Q: What does CAM-B3LYP give for tetragonal In₄AsPSb₂ [I4̄]?
A: The energy of mixing from In2PSb and In2AsSb in the I-42d structure is 0.898 meV/atom.